Simulation summary

We ran r²SCAN on S on Si's site next to interstitial Ni in diamond cubic Si in Fd-3m (in its lowest form at each charge) and found that its lowest principal value of the elastic dipole (positive if it expands the crystal) (charge +2, Fermi level at the valence band top) is 1.7 eV, its middle principal value of the elastic dipole (positive if it expands the crystal) (charge +2, Fermi level at the valence band top) is 3.8 eV and its highest principal value of the elastic dipole (positive if it expands the crystal) (charge +2, Fermi level at the valence band top) is 7.4 eV.